Computed values

At the HSE06 level, monoclinic Sn3Bi2LaO6Br3 in Cm shows a LaSnO2Br–BiSnO2Br mixing energy (Fmm2 endmembers as reference) of -8.923 meV per atom. At the PBEsol level, the (100) surface plane of orthorhombic gadolinium(III) telluride in Pnma (11.9 Å thick film) shows an ionization potential (IP) of 5.70 eV.